Calculated properties

Task: estimate the rev-vdW-DF2 result for the reaction Ru(PhEt)(chd)* → Ru(PhEt)* + chd* on Ru(0001) precovered with 7.5 O per nm² (1.59 nm² cell, PhEt: ethylbenzene, chd: 1,3-cyclohexadiene) (remark: this method missed its lab check on clean surfaces' barriers; the path may rise further; any barrier to entering the layer is left out; only an estimate, as no saddle converged).
Answer: transition-state energy referenced to the vapour-phase reactant -0.24 eV

Q: What does r²SCAN+rVV10//rev-vdW-DF2 give for SiH3Cl* → SiH3* + Cl* on F-precovered, Si-terminated tetragonal WSi2(112) (16.9 F/nm²) (in-plane cell area 1.24 nm²) (remark: the same calculation in rev-vdW-DF2 missed its lab check on clean surfaces' barriers; the layer has a lower arrangement that the search missed; the surface itself rearranges; the layer rearranges into a higher form than its reference, and a lower one may exist; may include a further rebuilding of the surface)?
A: The transition-state energy referenced to the vapour-phase reactant is 3.93 eV.

Task: estimate the r²SCAN+rVV10//rev-vdW-DF2 result for the reaction Ir(MeCp)(chd)* → Ir(cyclo[CH2CHCHCHCHCH])(MeCp)* + H* on Ir(211) precovered with 7.7 NH per nm² (1.82 nm² cell, chd: 1,3-cyclohexadiene) (remark: the same calculation in rev-vdW-DF2 missed its lab check on clean surfaces' barriers; the barrier may be far too high, as the path may not begin at the reactant's lowest pose; the barrier may be too low, as DFT didn't follow the whole path; DFT didn't follow the whole path).
Answer: transition-state energy referenced to the vapour-phase reactant -0.55 eV

Q: What does RPBE//rev-vdW-DF2 give for the reaction NiCp(NO)* → Ni(cyclo[CCHCHCHCH])(NO)* + H* on Al/Ni-terminated NiAl(110) precovered with 6.4 CH3 per nm² (in-plane cell area 0.94 nm²) (remark: the layer rearranges into a higher form than its reference, and a lower one may exist)?
A: The transition-state energy referenced to the vapour-phase reactant is 3.21 eV and the transition-state energy relative to that on the clean surface, both referenced to the gas phase is 1.91 eV.

Q: What does rev-vdW-DF2 give for the reaction Rh(acac)(cod)* → Rh(acac)* + cod* on Rh(111) precovered with 23.5 B per nm² (1.57 nm² cell, acac: acetylacetonate, cod: 1,5-cyclooctadiene) (remark: this method missed its lab check on clean surfaces' barriers; the layer has a lower arrangement that the search missed; the barrier may be far too high, as the path may not begin at the reactant's lowest pose; the surface itself rearranges; the layer rearranges into a higher form than its reference, and a lower one may exist; the search may have missed a lower arrangement of the layer; the path may rise further; only an estimate, as no saddle converged)?
A: The transition-state energy referenced to the vapour-phase reactant is -1.96 eV.

Q: What does optB88-vdW//rev-vdW-DF2 give for the reaction MoOF4* → MoOF3* + F* on Mo(110) precovered with 10.7 CO per nm² (1.12 nm² cell) (remark: the same calculation in rev-vdW-DF2 missed its lab check on clean surfaces' barriers; any barrier to entering the layer is left out)?
A: The transition-state energy referenced to the vapour-phase reactant is -0.65 eV.

Task: estimate the optB88-vdW//rev-vdW-DF2 result for RuCl4* → RuCl3* + Cl* on H-precovered, Al-terminated RuAl(100) (16.7 H/nm²) (in-plane cell area 1.07 nm²) (remark: the same calculation in rev-vdW-DF2 missed its lab check on clean surfaces' barriers; the layer rearranges into a higher form than its reference, and a lower one may exist; any barrier to entering the layer is left out).
Answer: transition-state energy referenced to the vapour-phase reactant -6.36 eV

Q: What does rev-vdW-DF2 give for the reaction Cu(dmap)2* → Cu(CH3N(CH3)CH2CH(CH2)O)(dmap)* + H* on Al-terminated θ-CuAl2(001) precovered with 5.5 C2H5 per nm² (1.83 nm² cell, dmap: 1-dimethylamino-2-propoxide) (remark: this method missed its lab check on clean surfaces' barriers; the surface itself rearranges; the layer rearranges into a higher form than its reference, and a lower one may exist)?
A: The transition-state energy referenced to the vapour-phase reactant is 0.55 eV and the transition-state energy relative to that on the clean surface, both referenced to the gas phase is 3.54 eV.

Q: What does optB88-vdW//rev-vdW-DF2 give for the reaction Si2H6* → 2 SiH3* on Ni/Si-terminated NiSi(111) precovered with 2.6 PF3 per nm² (in-plane cell area 1.16 nm²) (remark: the same calculation in rev-vdW-DF2 missed its lab check on clean surfaces' barriers; the surface itself rearranges; the layer rearranges into a higher form than its reference, and a lower one may exist; any barrier to entering the layer is left out)?
A: The transition-state energy referenced to the vapour-phase reactant is 0.35 eV.

Task: estimate the r²SCAN+rVV10//rev-vdW-DF2 result for the elementary step SiH3Cl* → SiH3* + Cl* on the Cl-precovered (9.2 per nm²) Si-terminated TaSi2(10-12) surface (in-plane cell area 1.53 nm²) (remark: the same calculation in rev-vdW-DF2 missed its lab check on clean surfaces' barriers; the layer has a lower arrangement that the search missed; the barrier may be too high, as the path starts above the reactants' lowest state; the surface itself rearranges; counts from the reactant's rearranged layer; the top may be too high, as its layer is in a higher form than the reactant's; may include a further rebuilding of the surface; the layer is metastable).
Answer: transition-state energy referenced to the vapour-phase reactant 2.73 eV

Task: estimate the RPBE//rev-vdW-DF2 result for the reaction SiH3CH3* → CH3* + SiH3* on Si-terminated tetragonal MoSi2(112) precovered with 3.6 (Cp) per nm² (in-plane cell area 1.65 nm²) (remark: the barrier may be too high, as the path starts above the reactants' lowest state; the layer rearranges into a higher form than its reference, and a lower one may exist; the search may have missed a lower arrangement of the layer).
Answer: transition-state energy referenced to the vapour-phase reactant 3.35 eV

Q: What does RPBE//rev-vdW-DF2 give for bond scission in Ti(CH3)Cl3* yielding Ti(CH3)Cl2* + Cl* on TiSi2(111) (Strukturbericht C54, Si-terminated, 8.8 preadsorbed Si* per nm²) (in-plane cell area 1.36 nm²)?
A: The transition-state energy referenced to the vapour-phase reactant is 0.95 eV and the transition-state energy relative to that on the clean surface, both referenced to the gas phase is -0.03 eV.